DFT results

Task: estimate the r2SCAN+rVV10 result for the 197Au Mössbauer effect in AuI5 [No. 15].
Answer: nuclear quadrupole splitting of Au 1.20 mm/s, principal component of the electric field gradient at the gold site 9.80 ×10²¹ V/m² and asymmetry parameter η of the Au EFG tensor 0.99